Computed values

Calculations on the (Cl_{O} + Mg_{Zr}) complex in monoclinic ZrO2 with HSE06 yield a binding energy E_b (Fermi energy at mid-gap, positive means attraction) of 1.66 eV, a binding energy E_b (Fermi energy at the conduction band edge, positive means attraction) of 1.22 eV and a binding energy E_b (neutral defects, positive means attraction) of 4.68 eV.